Formula	Case	Method	Remark	¹⁷O quadrupolar coupling constant C_Q [MHz]
amorphous InGaZnO$_{4}$ cooled from the melt at 3 K/ps	O atom (bonded to 1 In, 1 Ga and 2 Zn; 3.50 Å from the defect) at an O vacancy holding one H (charge -1; as H on metal; the missing O was bonded to 1 In, 1 Ga and 1 Zn; nearest metals In at 1.7 Å, Ga at 1.8 Å, Zn at 2.1 Å, Zn at 2.8 Å and Ga at 3.1 Å)	HSE06 on r2SCAN geometries	such values missed their lab check; a learned potential made the glass; metals trap two of the electrons, and in HSE06 such forms are almost never as stable as charge +1	-1.61